| Formula | Case | Theory | Remark | Result |
|---|---|---|---|---|
| amorphous InGaZnO4 (cooled at 270 K/ps) | O atom (neighbours Ga at 1.83 Å (which has 5 O), Ga at 1.89 Å (5 O), In at 2.13 Å (5 O)), defect-free, quenched sample 5, rearranged to a lower form, 1 eV broadening, energy scale calibrated to ZnO's measured peak | r2SCAN with half a core hole | not checked against measurements; a learned potential made the glass | maximum cross-section σ_max of the 1st of 2 O K-edge absorption peaks 1.16 Mb; O K-edge XANES peak height (absolute cross section, 2nd of 2 peaks) 0.82 Mb |
| amorphous In-Ga-Zn-O (In:Ga:Zn = 2:3:1) | O atom (neighbours Ga at 1.83 Å (which has 4 O), Ga at 1.88 Å (4 O), In at 2.12 Å (5 O)), defect-free, quenched sample 7, 1 eV broadening, energy scale calibrated to ZnO's measured peak | r2SCAN with half a core hole | not checked against measurements; a learned potential made the glass | maximum cross-section σ_max of the 1st of 2 O K-edge absorption peaks 0.93 Mb; O K-edge XANES peak height (absolute cross section, 2nd of 2 peaks) 1.59 Mb |
| amorphous In-Ga-Zn-O (In:Ga:Zn = 2:1:3) | O atom (of a hydroxyl; neighbours Zn at 2.07 Å (which has 5 O), In at 2.23 Å (6 O), In at 2.30 Å (6 O); H at 0.986 Å; 0.99 Å from the defect) at interstitial H (charge +1; as a hydroxyl; nearest metals In at 2.3 Å, Zn at 2.5 Å, In at 2.6 Å, Zn at 3.0 Å and In at 3.1 Å), 1 eV broadening, energy scale calibrated to ZnO's measured peak | r2SCAN with a full core hole | not checked against measurements; a learned potential made the glass | maximum cross-section σ_max of the 1st of 2 O K-edge absorption peaks 1.45 Mb; O K-edge XANES peak height (absolute cross section, 2nd of 2 peaks) 1.15 Mb |
| amorphous In-Ga oxide (In:Ga = 2:1) | O atom (neighbours Ga at 1.86 Å (which has 4 O), In at 2.25 Å (5 O), In at 2.35 Å (6 O), In at 2.41 Å (6 O); 2.4 Å from the defect) at an O vacancy (charge 0; the missing O was bonded to 1 In and 2 Ga; nearest metals Ga at 1.7 Å, Ga at 2.0 Å, In at 2.4 Å, In at 2.9 Å and Ga at 3.7 Å), 1 eV broadening, energy scale calibrated to ZnO's measured peak | r2SCAN with a full core hole | not checked against measurements; a learned potential made the glass; it may ionize in a larger cell | maximum cross-section σ_max of the 1st of 3 O K-edge absorption peaks 1.39 Mb; O K-edge XANES peak height (absolute cross section, 2nd of 3 peaks) 0.72 Mb; O K-edge absorption cross section at the 3rd of 3 peaks 0.46 Mb |
| a-GaZnO (Ga:Zn = 1:5) | O atom (neighbours Ga at 1.87 Å (which has 4 O), Zn at 2.00 Å (4 O), Zn at 2.06 Å (3 O), Zn at 2.08 Å (4 O)), defect-free, quenched sample 1, 1 eV broadening, energy scale calibrated to ZnO's measured peak | r2SCAN with half a core hole | not checked against measurements; a learned potential made the glass | peak photoabsorption cross section in the single-peaked O K-edge spectrum 1.40 Mb |
| amorphous In-Ga-Zn-O (In:Ga:Zn = 1:2:1) | O atom (neighbours Ga at 1.84 Å (which has 5 O), Ga at 1.87 Å (4 O), Zn at 2.33 Å (6 O)), defect-free, quenched sample 7, 1 eV broadening, energy scale calibrated to ZnO's measured peak | r2SCAN with half a core hole | not checked against measurements; a learned potential made the glass | maximum cross-section σ_max of the 1st of 2 O K-edge absorption peaks 1.11 Mb; O K-edge XANES peak height (absolute cross section, 2nd of 2 peaks) 1.18 Mb |